amorphous InGaZnO4 of low density (5.53 g/cm³), O atom (bonded to 2 In and 1 Zn; 3.80 Å from the defect) at an O vacancy holding two H (charge +2; as one H on metal and a hydroxyl; the missing O was bonded to 2 In and 2 Zn; nearest metals In at 1.9 Å, In at 2.1 Å, Zn at 2.4 Å, Zn at 3.1 Å and Ga at 3.6 Å)
functional: r2SCAN meta-GGA
remark: such values missed their lab check; a learned potential made the glass; the sign means little, as η is near 1
C_Q (e²qQ/h) of ¹⁷O: 3.43 MHz
electric field gradient asymmetry parameter: 0.98